Formula & Space group & System & Functional & Remark & Result \\
\hline
rhombohedral ZrTiV2N4 & R3m & - & PBEsol+DMFT & - & max. long-lived d moment (PM state) 0.753 μ_B; maximum instantaneous local moment of a d shell 1.925 μ_B \\
tetragonal Al2BP2As & I-4m2 & Ge substituting for P (Ge_P), on 1 of 18 sublattice sites & HSE06 & - & computed largest gap near E_F 0.794 eV; computed electronic gap between occupied and empty levels 0.000 eV \\
monoclinic MgHfTi2O7 & C2 & neutral Ti self-interstitial (Ti_i), 33-atom supercell & HSE06 & - & greatest distance moved by any host atom 1.186 angstrom \\
IrCu7 & Fm-3m & - & LDA & - & near-Fermi-level density of states (DOS, window half-width ≈ 0.4 eV) 0.496 states/eV per atom \\
monoclinic ScIn4AlN6 & C2 & neutral N vacancy (V_N) (next to 1 Al and 3 In), 36-atom supercell & r2SCAN & - & computed largest gap near E_F 1.618 eV; computed electronic gap between occupied and empty levels 0.000 eV \\
tetragonal YScSe2 & P4/mmm & neutral Y self-interstitial (Y_i), 32-atom supercell & r2SCAN & - & greatest distance moved by any host atom 3.024 angstrom \\
VCrGe2O8 & Imm2 & - & r2SCAN & - & near-Fermi-level density of states (DOS, window half-width ≈ 0.4 eV) 0.236 states/eV per atom; spin polarization near E_F 99.95 %; G_Hill 125.3 GPa; E_Hill 322.0 GPa; highest spin magnetic moment among all atomic sites 2.199 μ_B; mixing enthalpy with respect to I41md CrGeO4 and I41md VGeO4 3.805 meV/atom \\
trigonal Mo3MnGa2C2 & P3m1 & - & SOGGA & - & magnetic moment 0.23 μB per atom \\
rhombohedral Pb4SnS5 & R-3m & - & PBEsol & - & a 4.151 angstrom; unit cell dimension c 50.84 angstrom; calculated density 7.276 g cm⁻³; average nearest-neighbor distance 2.927 angstrom; shortest nearest-neighbor distance 2.886 angstrom \\
rhombohedral ordered CdS0.75Te0.25 & R3m & (11-20) slab, 4.2 Å thick & SG4 & - & electron affinity χ 3.52 eV \\
trigonal Nb6SnSe8 & P-3 & - & PBEsol & - & a 9.911 angstrom; unit cell dimension c 3.447 angstrom \\
Ba2Au5Sb2As & P-4m2 & - & HSE06 & doubtful: it includes the strain energy of another functional's geometry & mixing enthalpy with respect to P-4m2 Ba2Au5As3 and P-4m2 Ba2Au5Sb3 -33.49 meV/atom \\
trigonal Mo3ReS4Se4 & P3m1 & I substituting for Se (I_Se) (site 3 of 4), on 1 of 12 sublattice sites & LDA & - & near-Fermi-level density of states (DOS, window half-width ≈ 0.4 eV) 0.449 states/eV per atom \\
trigonal NiAl5 & P-3m1 & (10-10) slab, 4.9 Å thick & HSE06 & doubtful & near-Fermi-level density of states (DOS, window half-width ≈ 0.2 eV) 0.380 states/eV per atom \\
trigonal Y3IrAg2 & P-3m1 & (10-10) slab, 12.8 Å thick & r2SCAN & - & average nearest-neighbor distance 2.950 angstrom; height difference between the highest and lowest nuclei in the film 11.35 angstrom; shortest nearest-neighbor distance 2.837 angstrom \\
monoclinic Hg3Zn5SSe7 & Pm & In substituting for Hg (In_Hg) (next to 4 Se), on 1 of 6 sublattice sites & HSE06 & - & computed largest gap near E_F 1.169 eV; computed electronic gap between occupied and empty levels 0.000 eV \\
tetragonal Sc2TiAs3 & I4/mmm & (1 1 0) slab, 10.6 Å thick & r2SCAN+rVV10 & doubtful: it includes the strain energy of another functional's geometry & specific surface energy 0.82 J/m² \\
rhombohedral NaZr2AsTe2 & R-3m & (11-20) slab, 4.0 Å thick & r2SCAN & - & electron affinity χ 4.11 eV \\
monoclinic KC2N2I & C2/m & - & PET-MAD-S 1.6 (machine-learned potential) & - & bulk modulus K 14 GPa \\
monoclinic La2Zn2Al3 & P21/m & neutral Zn vacancy (V_Zn), 28-atom supercell, referenced to the pure elements & PET-MAD-S 1.6 (machine-learned potential) & - & formation enthalpy 1.24 eV \\
monoclinic ZrSn2S4Se2 & C2/m & 2D form, 2L & rVV10 & - & electron effective mass 0.77 mₑ \\
tetragonal Ca4BiTe2I & I4/mmm & (1 0 0) slab, 9.5 Å thick & LDA & - & computed E_g (direct) 1.116 eV \\
trigonal Mg3Cd3S2Se4 & P3m1 & neutral Cd-on-Mg antisite defect (Cd_Mg) (next to 3 S and 1 Se), 36-atom supercell, referenced to the pure elements & PBEsol & - & formation enthalpy 1.46 eV \\
VCr8 & I4/mmm & (100) surface, 8.5 Å film & HSE06 & doubtful: it includes the strain energy of another functional's geometry & specific surface energy 4.14 J/m² \\
CaNiSi2 & Cmcm & (001) surface, 5.8 Å film & r2SCAN & - & average nearest-neighbor distance 2.508 angstrom; height difference between the highest and lowest nuclei in the film 4.142 angstrom; shortest nearest-neighbor distance 2.267 angstrom \\
InAl2P2Sb & P3m1 & - & LDA & - & computed band gap E_g 0.00 eV \\
TaV2Ru & F-43m & (110) surface, 6.5 Å film & PBEsol & - & near-Fermi-level density of states (DOS, window half-width ≈ 0.2 eV) 1.238 states/eV per atom \\
monoclinic FeAs4 & C2/m & S substituting for As (S_As) (next to 3 As and 1 Fe), on 1 of 24 sublattice sites & r2SCAN+rVV10 & - & computed electronic gap between occupied and empty levels 0.000 eV \\
monoclinic Pb3Zn2S2Te3 & Cm & neutral Pb-on-Te antisite defect (Pb_Te) (site 3 of 3), 30-atom supercell, referenced to the pure elements & vdW-DF-cx & doubtful: it includes the strain energy of another functional's geometry & formation enthalpy 1.61 eV \\
cubic Ti2MoAu & Fm-3m & (1 1 0) slab, 4.5 Å thick & EAM (force field) & - & specific surface energy 1.32 J/m² \\
triclinic Ca6GaAu7 & P1 & dopants on mutually distant sites & r2SCAN & - & shortest Ga–Ga distance 4.868 angstrom \\
monoclinic In5AlAs3PSb2 & Pm & - & PET-OMAD-S (machine-learned potential) & - & G_Hill 24.20 GPa; E_Hill 62.77 GPa; Γ-point frequency of the computational cell's topmost phonon branch 341.1 cm-1; mixing enthalpy with respect to Pm In5AlP4Sb2 and Pm In5AlAs4Sb2 0.907 meV/atom; isotropic Poisson ratio (VRH) 0.297; H_V (empirical estimate) 3.654 GPa \\